DFT results

r2SCAN meta-GGA gives the titanium tantalum nitride TiTaN$_3$ (space group Ibca) a magnetic moment of 0.00 Bohr magnetons per atom. r2SCAN meta-GGA gives BaFe$_2$GeSe$_6$ (space group P4/mbm) a magnetic moment of 0.00 Bohr magnetons per atom. r2SCAN meta-GGA gives the magnesium ruthenium oxide MgRu$_2$O$_5$ (space group Cm) a magnetic moment of 0.00 Bohr magnetons per atom. r2SCAN meta-GGA gives the copper zinc oxide Cu$_4$ZnO$_3$ (space group P2/m) a magnetic moment of 0.01 Bohr magnetons per atom.